First-principles data

HISS + one-dimensional multiphonon theory with HSE06 coupling predicts that Ge replacing Al in alpha-aluminum oxide [R-3c] (total magnetic moment 1 μB for q = -2 and 0 μB for q = -3) (remark: one charge is never the lowest (negative U); one vibration describes it poorly; depends on where the coupling is taken; such values missed their lab check badly, and real capture can be far faster) has an electron trapping cross-section at 300 K, direct multiphonon mechanism, trap charge -2 before capture of 3.1e-20 cm².
HSE06 + one-dimensional multiphonon theory gives Cr replacing Ti in rutile titania [P4_2/mnm] (total magnetic moment 1 μB for q = +1 and 2 μB for q = 0) (remark: depends on the cell's size; other routes probably dominate; such values missed their lab check badly, and real capture can be far faster) an electron trapping cross-section at 300 K, direct multiphonon mechanism, trap charge +1 before capture of 3.1e-23 cm², an electron trapping cross-section at 150 K, direct multiphonon mechanism, trap charge +1 before capture of 2.9e-24 cm², an electron trapping cross-section at 450 K, direct multiphonon mechanism, trap charge +1 before capture of 2.6e-22 cm², an electron capture coefficient C_n at 300 K by direct multiphonon capture, initial charge state +1 of 3.9e-16 cm³/s and a thermal activation energy of σ_n near 300 K, electron capture at q = +1 of 0.12 eV.
r²SCAN + one-dimensional multiphonon theory with HSE06 coupling gives Cu replacing Zr in m-zirconium dioxide (total magnetic moment 0 μB for q = -1 and 1 μB for q = -2) (remark: the spin is unsure; the host also self-traps holes; other routes probably dominate; such values missed their lab check badly, and real capture can be far faster) a hole-capture cross section of the -2 charge state at 300 K, direct multiphonon process of 7.3e-16 cm².
HSE06 + one-dimensional multiphonon theory predicts that a complex of a C interstitial and S replacing C in 4H-silicon carbide (h configuration on the C sublattice, M(q = +1) = 1 μ_B, M(q = 0) = 0 μ_B, with the q = 0 state metastable) (remark: other routes probably dominate; depends on where the coupling is taken; such values missed their lab check badly, and real capture can be far faster) has an electron trapping cross-section at 300 K, direct multiphonon mechanism, trap charge +1 before capture of 6e-19 cm², an electron trapping cross-section at 150 K, direct multiphonon mechanism, trap charge +1 before capture of 7.2e-19 cm², an electron trapping cross-section at 450 K, direct multiphonon mechanism, trap charge +1 before capture of 7.7e-19 cm², an electron capture coefficient C_n at 300 K by direct multiphonon capture, initial charge state +1 of 1.2e-11 cm³/s and a thermal activation energy of σ_n near 300 K, electron capture at q = +1 of 0.01 eV.
HSE06 + one-dimensional multiphonon theory gives a complex of a N-site vacancy and Zn replacing Ga in hexagonal gallium(III) nitride (total magnetic moment 1 μB for q = +1 and 0 μB for q = 0) (remark: one charge is never the lowest (negative U); such values missed their lab check badly, and real capture can be far faster) a hole-capture cross section of the 0 charge state at 300 K, direct multiphonon process of 1.3e-15 cm², a hole-capture cross section of the 0 charge state at 150 K, direct multiphonon process of 2.2e-15 cm², a hole-capture cross section of the 0 charge state at 450 K, direct multiphonon process of 9.2e-16 cm², a C_p (300 K, direct multiphonon capture, defect charge q = 0 before capture) of 1.3e-08 cm³/s and an activation energy of the hole capture cross section near 300 K for charge state 0 of -0.02 eV.
r²SCAN + one-dimensional multiphonon theory with HSE06 coupling predicts that a complex of Ni in an interstitial position and a substitutional Sn impurity in diamond cubic silicon [Fd-3m] (total magnetic moment 1 μB for q = +1 and 0 μB for q = 0) (remark: the pair isn't bound at some charges; one charge would lose its carrier to a band; depends on the cell's size; such values missed their lab check badly, and real capture can be far faster) has a hole-capture cross section of the 0 charge state at 300 K, direct multiphonon process of 1.6e-17 cm².